Simulation summary

## Co1 Ni1 Si1 Sn1 in P4mm, tetragonal
DFT-PBE results
remark: doubtful
DOS within ~0.2 eV of EF: 0.622 states/eV per atom

## rutile vanadium dioxide(001) surface in P42/mnm, tetragonal, thickness t = 4.3 Å
DFT-PBE results
DOS within ~0.2 eV of EF: 0.353 states/eV per atom
spin polarization near the Fermi level: 98.71 %
largest on-site spin moment: 0.824 μB

## C1 Hf2 N2 Zr1 in I4mm, tetragonal
DFT-r2SCAN results
DOS within ~0.2 eV of EF: 0.238 states/eV per atom

## C1 Hf1 N2 Ti2(10-10) surface in P-3m1, trigonal, thickness t = 5.4 Å
DFT-PBEsol results
DOS within ~0.2 eV of EF: 0.534 states/eV per atom

## Si2 Ti1 Zr1 in Pmn21, orthorhombic
DFT-PBE results
DOS within ~0.2 eV of EF: 0.302 states/eV per atom

## L12 TiPt3 in Pm-3m, cubic
DFT-PBEsol results
remark: doubtful
DOS within ~0.2 eV of EF: 0.373 states/eV per atom

## Co2 Pd1(100) surface in Immm, orthorhombic, thickness t = 6.5 Å
DFT-PBEsol results
DOS within ~0.2 eV of EF: 1.065 states/eV per atom
spin polarization near the Fermi level: -70.69 %
largest on-site spin moment: 1.980 μB

## zinc-blende GaBi in F-43m
r2SCAN+rVV10 results
DOS within ~0.2 eV of EF: 0.064 states/eV per atom

## 2H-tantalum disulfide
DFT (LDA) results
DOS within ~0.2 eV of EF: 0.735 states/eV per atom

## As2 Ni1 Te2 Zn1(100) surface in Pmn21, orthorhombic, thickness t = 6.5 Å
DFT-PBE results
DOS within ~0.2 eV of EF: 0.774 states/eV per atom

## CdSnGe2Te2 in R3m, sheet, 1 layer
PBE+D3(BJ) results
DOS within ~0.2 eV of EF: 0.468 states/eV per atom

## As1 Ni2 P1(010) surface in C2/m, monoclinic, thickness t = 3.5 Å
RPBE results
remark: doubtful
DOS within ~0.2 eV of EF: 0.407 states/eV per atom

## Cu3Au-type MnNi3(111) surface, thickness t = 6.2 Å
DFT-PBE results
DOS within ~0.2 eV of EF: 1.251 states/eV per atom
spin polarization near the Fermi level: -33.83 %
largest on-site spin moment: 3.559 μB

## rock-salt germanium carbide(001) surface in Fm-3m, cubic, thickness t = 6.5 Å
WC results
DOS within ~0.2 eV of EF: 0.438 states/eV per atom

## Nb1 Pd1 S6 Ta1 in Cm, monoclinic
rev-vdW-DF2 results
DOS within ~0.2 eV of EF: 0.163 states/eV per atom

## Ni2P2S3Te3 in Cm, sheet, 2 layers
rev-vdW-DF2 results
DOS within ~0.2 eV of EF: 0.412 states/eV per atom

## niobium monocarbide, slab cut parallel to the (001) plane, thickness ≈ 9 Å, Zr substituted for the outermost Nb
DFT-PBE results
DOS within ~0.2 eV of EF: 0.279 states/eV per atom

## Ge1 Pd2 Sn1(100) surface in Pmn21, orthorhombic, thickness t = 7.1 Å
DFT (LDA) results
remark: doubtful
DOS within ~0.2 eV of EF: 0.426 states/eV per atom

## O4 Ru1 Ti1(100) surface in P-421m, tetragonal, thickness t = 4.7 Å
DFT (LDA) results
DOS within ~0.2 eV of EF: 1.002 states/eV per atom

## CSi3 in R3m
DFT-PBEsol results
DOS within ~0.2 eV of EF: 0.223 states/eV per atom
mean Fermi speed: 8.046 10⁵ m/s

## FeCoSi4 in R-3m, (11-20) surface, 5.7 Å film
DFT-PBE results
remark: doubtful
DOS within ~0.2 eV of EF: 0.559 states/eV per atom

## MnP-type palladium monosilicide(001) surface in Pnma, orthorhombic, thickness t = 15.4 Å
DFT-PBE results
DOS within ~0.2 eV of EF: 0.384 states/eV per atom

## Co1 Cu1 Si2, slab cut parallel to the (010) plane, film thickness ~11 Å, plane indexed on the ordered lattice, Au replacing the outermost Cu atoms
DFT-PBEsol results
DOS within ~0.2 eV of EF: 0.532 states/eV per atom

## Ca1 Ni2 Si1 in P63/mmc, hexagonal
DFT (LDA) results
DOS within ~0.2 eV of EF: 0.554 states/eV per atom

## HfNbC2 in Pmmn, (010) surface, 6.9 Å film
WC results
DOS within ~0.2 eV of EF: 0.279 states/eV per atom

## Pt1 Sn1 Te4(100) surface in C2/m, monoclinic, thickness t = 10.9 Å
DFT-PBEsol results
DOS within ~0.2 eV of EF: 0.347 states/eV per atom

## NiAgAl2 in C2/m, (010) surface, 5.7 Å film
DFT-PBE results
DOS within ~0.2 eV of EF: 0.560 states/eV per atom

## hcp cadmium(0001) surface, thickness t = 7.9 Å
DFT-r2SCAN results
remark: doubtful
DOS within ~0.2 eV of EF: 0.338 states/eV per atom

## Te in Pm-3m, (001) surface, 19.2 Å film
DFT-PBEsol results
DOS within ~0.2 eV of EF: 0.612 states/eV per atom

## B2 Co1 Fe1(010) surface in Pmc21, orthorhombic, thickness t = 3.9 Å
DFT-PBEsol results
DOS within ~0.2 eV of EF: 0.931 states/eV per atom
spin polarization near the Fermi level: -79.49 %
largest on-site spin moment: 2.318 μB

## TaNbC in P3m1, (11-20) surface, 9.3 Å film
WC results
DOS within ~0.2 eV of EF: 0.589 states/eV per atom

## Co1 Si1 Ti1(100) surface in Pnma, orthorhombic, thickness t = 12.1 Å
DFT-PBEsol results
DOS within ~0.2 eV of EF: 0.918 states/eV per atom